Simulation summary

RPBE on r²SCAN geometries predicts that Ga_Hf in a-Hf41Si11N48 (site average) (remark: not checked against measurements; a learned potential made the glass; some hops differ from the host atom's; only 1 site gave a value; sites were chosen for an easy hop of the host's atom) has an energy gained on bringing a Hf vacancy from far away to a neighbouring site of -0.07 eV and a Q − Q_self for the vacancy hop, with Hf as the self-diffusing atom (barrier difference less binding) of -0.95 eV.